DFT results

formula	symmetry	theory	result	lab value
aluminum antimonide	-	DFT-PBEsol	density ρ 4.236 g/cc; mean nearest-neighbour (NN) spacing 2.665 Å; a 6.156 Å; ⟨d⟩ from the Al site to its 4 NNs 2.665 Å	density 4.26 g/cm³ (cubic, 298 K), a = 6.13 Å (single crystal, 300 K)
ordered Ta₀.₅Nb₀.₅P	No. 174	DFT-PBE	density ρ 7.692 g/cc; mean nearest-neighbour (NN) spacing 2.446 Å; a 6.195 Å; c 6.543 Å; ⟨d⟩ from the P site to its 5 NNs 2.500 Å	-
lanthanum iodide	No. 176	DFT-PBE	density ρ 5.211 g/cc; mean nearest-neighbour (NN) spacing 3.293 Å; a 9.114 Å; c 4.603 Å; ⟨d⟩ from the I site to its 11 NNs 3.831 Å	LaI3 (Cmcm): density 5.63 g/cm³
manganese ditelluride	No. 227	DFT-PBE	density ρ 6.324 g/cc; mean nearest-neighbour (NN) spacing 2.690 Å; a 10.92 Å; ⟨d⟩ from the Te site to its 3 NNs 2.690 Å	MnTe2 (Pa-3): density 6.15 g/cm³ (from lattice constant)